ScCu8 (space group I4/mmm) was studied in DFT (r2SCAN), where its volume equals 13 Å³ per atom.

BaAgCrSe3 (space group P2_1/m) was studied in hybrid DFT (HSE06), where its calculated least direct gap equals 1.19 eV.

Within DFT (r2SCAN), SrCu2SiSe4 (space group I222) is found to have a density of 4.92 g/cm³.

YCu3O2(SeO3)2Cl (space group Pmmn) was studied in DFT (r2SCAN), where its elastic constant (C44) equals 30.5 GPa, its elastic constant (C55) equals 40.8 GPa and its elastic constant (C66) equals 31.1 GPa.

Pd5Pb3 (space group C2/c) was studied in DFT (r2SCAN), where its resistivity times mean free path along worst axis equals 19.6 ×10⁻¹⁶ Ω m².

Within DFT (r2SCAN), HfTiRh (space group I4mm) is found to have a colour CIELAB (L*) of 82, a colour CIELAB (a*) of -4, a colour CIELAB (b*) of 6 and a colour CIELAB (C*) of 7.

LiFeSiO4 (space group Pc) was studied in r2SCAN+U, where its formation energy equals -2.4 eV per atom.

Within r2SCAN+rVV10, Sn2BiSb (space group R-3m) is found to have a mean Bader basin volume (Sn) of 26.8 Å³, a mean Bader basin volume (Bi) of 33.2 Å³ and a mean Bader basin volume (Sb) of 31.7 Å³.

Within DFT (r2SCAN), ScHf4S8 (space group R-3m) is found to have a mean interband ε2 from 800 to 2500 nm of 4.1.

Within DFT (r2SCAN), HoOsB4 (space group Pbam) is found to have an electrons per atom (filled shells, Ho 5d) of 2.1, a band centre from the Fermi level (filled shells, Ho 5d) of -4.63 eV, an electrons per atom (filled shells, Os 5d) of 6.7, a band centre from the Fermi level (filled shells, Os 5d) of -3.77 eV, an electrons per atom (filled shells, B 2p) of 2.5 and a band centre from the Fermi level (filled shells, B 2p) of -5.25 eV.

Np2Tc3Ge4 (space group P21/c) was studied in DFT (r2SCAN), where its resistivity times mean free path along worst axis equals 46.3 ×10⁻¹⁶ Ω m² and its spin polarisation of current equals 12 %.

RbKTe (space group Pnma) was studied in r2SCAN+rVV10, where its hole mass (along a) equals 1.7 m_e, its hole mass (along b) equals 3.9 m_e and its hole mass (along c) equals 8.1 m_e.

Within DFT (r2SCAN), Cu3Ag (space group P2_1/m) is found to have an absorption of a small sphere in water (400 to 700 nm) of 28 μm²/μm³ and an absorption of a small sphere in water (700 to 1350 nm) of 1.3 μm²/μm³.

Within DFT (r2SCAN), ScZr6In (space group P4/mmm) (remark: metallic, and in good metals electrons carry most of the heat) is found to have a bulk over shear modulus of 2.09, a longitudinal sound speed of 4.80 km/s, a transverse sound speed of 2.60 km/s, a mean sound speed of 2.90 km/s, a Debye temperature of 304 K and a minimum lattice thermal conductivity of 0.69 W/(m K).

Within DFT (r2SCAN), Y2In3Ge (space group Pmm2) is found to have a field gradient Vzz (Ge) of -9.82 ×10²¹ V/m², a field gradient's asymmetry (Ge) of 0.48, a quadrupole coupling size (Ge) of 46.6 MHz and a highest NQR line (Ge) of 7.61 MHz.

Within DFT (r2SCAN), Fe2Ge (space group I4/mmm) is found to have a nearest neighbours (Fe–Fe) of 2.54 Å and a nearest neighbours (Fe–Ge) of 2.56 Å.